formula & symmetry & case & method & remark & result & observed \\
\hline
L12 FeNi$_3$ & - & - & DFT-PBE & - & DOS within ~0.2 eV of E$_F$ 0.735 states/eV per atom; spin polarization P close to the Fermi level -57.91 %; highest spin moment of any atom 2.864 μB & ordered moment = 2.97 μB (Cu3Au type (L1_2), for Fe, 298 K, neutron diffraction and magnetization) \\
InAlPBi & R3m & -3% isotropic strain within the (0001) plane & DFT-PBEsol & doubtful & DOS within ~0.2 eV of E$_F$ 0.050 states/eV per atom & - \\
LaI$_2$ & - & freestanding sheet & DFT-r2SCAN & - & DOS within ~0.2 eV of E$_F$ 0.376 states/eV per atom & - \\
InIrTh & P$\bar{6}$2m & - & DFT (LDA) & - & DOS within ~0.2 eV of E$_F$ 0.689 states/eV per atom & - \\